Calculated properties

Ti2MoN3 in P4/mmm
functional: TM
remark: doubtful: it includes the strain energy of another functional's geometry
energy of mixing from MoN and TiN in the Pm-3m structure: -15.19 meV/atom